Simulation summary

1. 1T-HfS2, Ti_i center: r2SCAN+rVV10 (remark: the guest may have taken a host atom's site) distance from the Ti atom to its nearest neighbour, S (charge +4) 2.33 Å
2. stibnite Sb2S3 [Pnma], interstitial Ti: HSE06 hybrid DFT (remark: this charge state isn't settled) distance from the Ti atom to its nearest neighbour, S (charge +4) 2.27 Å, distance from the Ti atom to its nearest neighbour, S (charge +3) 2.33 Å, distance from the Ti atom to its nearest neighbour, S (charge -3) 2.27 Å